Simulation summary

Within scalar-relativistic CCSD(T), the fluorine–niobium neutral-atom pair in isolation (lowest electronic state found, head-on collision, by centre-of-mass energy) (remark: not checked against measurements) is found to have a distance of closest approach (at 1 eV) of 1.375 Å, a distance of closest approach (at 3 eV) of 1.334 Å, a distance of closest approach (at 10 eV) of 1.231 Å, a distance of closest approach (at 30 eV) of 1.071 Å, a distance of closest approach (at 100 eV) of 0.852 Å and a distance of closest approach (at 300 eV) of 0.659 Å. Within scalar-relativistic PBE0, the helium–germanium neutral-atom pair in isolation (lowest electronic state found, head-on collision, by centre-of-mass energy) (remark: not checked against measurements) is found to have a distance of closest approach (at 1 eV) of 1.607 Å, a distance of closest approach (at 3 eV) of 1.329 Å, a distance of closest approach (at 10 eV) of 1.051 Å, a distance of closest approach (at 30 eV) of 0.820 Å, a distance of closest approach (at 100 eV) of 0.579 Å and a distance of closest approach (at 300 eV) of 0.3809 Å. the oxygen–lanthanum neutral-atom pair in isolation (lowest electronic state found, head-on collision, by centre-of-mass energy) was studied in scalar-relativistic r²SCAN (remark: not checked against measurements), where its distance of closest approach (at 300 eV) equals 0.698 Å and its distance of closest approach (at 1000 eV) equals 0.4753 Å. an isolated pair of neutral Y and Bi atoms (lowest electronic state found, head-on collision, by centre-of-mass energy) was studied in scalar-relativistic MP2 (remark: not checked against measurements; lacks spin-orbit coupling, which matters here; less sure, as one determinant describes the pair poorly), where its distance of closest approach (at 10 eV) equals 1.865 Å. the scandium–bismuth neutral-atom pair in isolation (lowest electronic state found, head-on collision, by centre-of-mass energy) was studied in scalar-relativistic CCSD(T) (remark: not checked against measurements; lacks spin-orbit coupling, which matters here), where its distance of closest approach (at 1 eV) equals 2.100 Å, its distance of closest approach (at 3 eV) equals 1.986 Å, its distance of closest approach (at 10 eV) equals 1.770 Å, its distance of closest approach (at 30 eV) equals 1.501 Å and its distance of closest approach (at 100 eV) equals 1.185 Å. the scandium–bromine neutral-atom pair in isolation (lowest electronic state found, head-on collision, by centre-of-mass energy) was studied in scalar-relativistic MP2 (remark: not checked against measurements), where its distance of closest approach (at 1 eV) equals 1.783 Å, its distance of closest approach (at 3 eV) equals 1.715 Å, its distance of closest approach (at 10 eV) equals 1.563 Å, its distance of closest approach (at 30 eV) equals 1.345 Å, its distance of closest approach (at 300 eV) equals 0.793 Å and its distance of closest approach (at 1000 eV) equals 0.543 Å. Within scalar-relativistic PBE0, the nitrogen–molybdenum neutral-atom pair in isolation (lowest electronic state found, head-on collision, by centre-of-mass energy) (remark: not checked against measurements) is found to have a distance of closest approach (at 1 eV) of 1.272 Å, a distance of closest approach (at 3 eV) of 1.235 Å, a distance of closest approach (at 10 eV) of 1.143 Å, a distance of closest approach (at 30 eV) of 1.006 Å, a distance of closest approach (at 100 eV) of 0.816 Å and a distance of closest approach (at 300 eV) of 0.627 Å. Within scalar-relativistic Hartree-Fock, the neon–thallium neutral-atom pair in isolation (lowest electronic state found, head-on collision, by centre-of-mass energy) (remark: not checked against measurements) is found to have a distance of closest approach (at 300 eV) of 0.766 Å, a distance of closest approach (at 1000 eV) of 0.538 Å and a distance of closest approach (at 3000 eV) of 0.3666 Å. the beryllium–hafnium neutral-atom pair in isolation (lowest electronic state found, head-on collision, by centre-of-mass energy) was studied in scalar-relativistic MP2 (remark: not checked against measurements), where its distance of closest approach (at 300 eV) equals 0.573 Å, its distance of closest approach (at 1000 eV) equals 0.3826 Å and its distance of closest approach (at 3000 eV) equals 0.245 Å. Within scalar-relativistic CCSD(T), an isolated pair of neutral Co atoms (lowest electronic state found, head-on collision, by centre-of-mass energy) (remark: not checked against measurements) is found to have a distance of closest approach (at 1 eV) of 1.668 Å, a distance of closest approach (at 3 eV) of 1.540 Å, a distance of closest approach (at 10 eV) of 1.351 Å, a distance of closest approach (at 30 eV) of 1.145 Å, a distance of closest approach (at 100 eV) of 0.917 Å and a distance of closest approach (at 300 eV) of 0.713 Å. the zinc–xenon neutral-atom pair in isolation (lowest electronic state found, head-on collision, by centre-of-mass energy) was studied in scalar-relativistic ωB97M-V (remark: not checked against measurements), where its distance of closest approach (at 1 eV) equals 2.588 Å, its distance of closest approach (at 3 eV) equals 2.177 Å, its distance of closest approach (at 10 eV) equals 1.770 Å, its distance of closest approach (at 30 eV) equals 1.448 Å, its distance of closest approach (at 100 eV) equals 1.133 Å and its distance of closest approach (at 300 eV) equals 0.890 Å. Within scalar-relativistic MP2, an isolated pair of neutral Br and W atoms (lowest electronic state found, head-on collision, by centre-of-mass energy) (remark: not checked against measurements; lacks spin-orbit coupling, which matters here) is found to have a distance of closest approach (at 1 eV) of 1.852 Å, a distance of closest approach (at 3 eV) of 1.782 Å, a distance of closest approach (at 10 eV) of 1.631 Å, a distance of closest approach (at 30 eV) of 1.427 Å and a distance of closest approach (at 100 eV) of 1.164 Å. the beryllium–oxygen neutral-atom pair in isolation (lowest electronic state found, head-on collision, by centre-of-mass energy) was studied in scalar-relativistic ωB97M-V (remark: not checked against measurements), where its distance of closest approach (at 1000 eV) equals 0.1801 Å and its distance of closest approach (at 3000 eV) equals 0.0913 Å. Within scalar-relativistic PBE0, the aluminum–zinc neutral-atom pair in isolation (lowest electronic state found, head-on collision, by centre-of-mass energy) (remark: not checked against measurements) is found to have a distance of closest approach (at 1 eV) of 1.992 Å, a distance of closest approach (at 3 eV) of 1.780 Å, a distance of closest approach (at 10 eV) of 1.471 Å, a distance of closest approach (at 30 eV) of 1.167 Å, a distance of closest approach (at 100 eV) of 0.891 Å and a distance of closest approach (at 300 eV) of 0.679 Å. the bromine–molybdenum neutral-atom pair in isolation (lowest electronic state found, head-on collision, by centre-of-mass energy) was studied in scalar-relativistic Hartree-Fock (remark: not checked against measurements), where its distance of closest approach (at 1 eV) equals 1.988 Å, its distance of closest approach (at 3 eV) equals 1.888 Å, its distance of closest approach (at 10 eV) equals 1.693 Å, its distance of closest approach (at 30 eV) equals 1.449 Å, its distance of closest approach (at 100 eV) equals 1.156 Å and its distance of closest approach (at 300 eV) equals 0.889 Å. the fluorine–ruthenium neutral-atom pair in isolation (lowest electronic state found, head-on collision, by centre-of-mass energy) was studied in scalar-relativistic MP2 (remark: not checked against measurements), where its distance of closest approach (at 1000 eV) equals 0.4612 Å and its distance of closest approach (at 3000 eV) equals 0.3014 Å.